* CeSnO$_4$ (P4/mmm), biaxial ε$_∥$ = -1.5%, (001) plane: rVV10+U+SOC computed bandgap 0.42 eV
* EuC2 (I4/mmm): HISS (remark: doubtful) computed bandgap 0.67 eV
* Sr$_4$Pt (P2/m), cell parameters taken from Ba$_4$Pt: HSE06 computed bandgap 0.00 eV
* ZrSnO$_4$ (I4$_1$md): r2SCAN computed bandgap 2.99 eV
* InGa$_2$AlSb$_4$ (C2/m): SCAN+rVV10 computed bandgap 0.00 eV
* CaHfSi$_2$O$_7$ (C2): TASK computed bandgap 7.02 eV
* SnGeSi2O8 (Cmm2): RS-DDH computed bandgap 5.51 eV
* NaIrS$_2$ (R$\bar{3}$m): LC-ωPBE computed bandgap 7.48 eV
* In$_5$NP$_4$ (Imm2): B3LYP computed bandgap 0.66 eV
* RhPt$_2$Zn (Cmmm), biaxial ε$_∥$ = -3%, (001) plane: HSEsol computed bandgap 0.00 eV
* IrAl (Pm), cell parameters taken from AgAl: HSE06 computed bandgap 0.00 eV
* Mo$_3$W (Pm$\bar{3}$n): LDA computed bandgap 0.00 eV
* ZrAl$_2$ (P6/mmm), under uniaxial strain of -4.5% in the [1$\bar{1}$00] direction: HSE06 computed bandgap 0.00 eV [measured: unstrained ZrAl2 (P63/mmc): band gap 0 eV (a metal, no gap)]
* In$_2$Al$_3$As$_2$Sb$_3$ (R3m), biaxial ε$_∥$ = -3%, (0001) plane: GW (G0W0@r2SCAN) computed bandgap 1.24 eV
* Cu$_2$CdGeSe$_3$Te (Cm), under uniaxial strain of +0.5% in the [010] direction: r2SCANh computed bandgap 0.68 eV
* MgZn5O6 (P-3m1), +0.5% uniaxial strain along [0001]: r2SCAN computed bandgap 1.94 eV
* Ba$_3$Sr$_3$SSe$_3$Te$_2$ (Cm): PBEsol computed bandgap 1.57 eV
* Cd5SSe4 (I-4): PBEsol computed bandgap 0.57 eV
* BaMoAsO$_6$ (P312): LAK computed bandgap 0.67 eV
* CaVZnF$_6$ (P312), cell parameters taken from SrVZnF$_6$: ωB97X computed bandgap 7.69 eV
* GaAl$_2$Bi$_3$ (Imm2), cell parameters taken from GaAl$_2$Sb$_3$: PBEsol computed bandgap 0.00 eV
* ZrRhPdAu (Pmmm), under uniaxial strain of +1.6% in the [010] direction: LDA computed bandgap 0.00 eV
* Ta$_2$Nb$_2$Co$_4$Si$_3$Ge (I$\bar{4}$2m): DD-r2SCANH computed bandgap 1.48 eV
* CaNb$_2$O$_6$ (C2/m), (001) plane strained biaxially by +1%, remaining dimensions unchanged: HSEsol computed bandgap 5.29 eV
* SOI$_2$ (P2$_1$/m), cell parameters taken from SOBr$_2$: HSE06+D3(BJ) computed bandgap 1.65 eV
* WGeSi (Cmmm): HISS+SOC computed bandgap 0.00 eV
* Nb$_2$C (P$\bar{3}$m1): HSE06 computed bandgap 0.00 eV [measured: NbC0.5 (alloy, orthorhombic): band gap 0 eV (a metal, no gap)]
* CeCoGe$_3$ (I4mm), +1% axial strain along [100] at fixed cross-section: HSE06 computed bandgap 0.00 eV [measured: unstrained CeCoGe3 (BaNiSn3 type, I4mm): band gap 0 eV (a metal, no gap)]
* Ta$_2$NbAsP$_2$ (Amm2), under uniaxial strain of -1% in the [001] direction: r2SCAN computed bandgap 0.00 eV
* CsZnBiF$_6$ (P312): HISS computed bandgap 6.43 eV
* MgCd5Te6 (C222), +1.5% shear strain between [010] and [001]: LDA computed bandgap 0.66 eV
* In3S (R-3m), on the lattice of In3Se: HSE06 computed bandgap 0.00 eV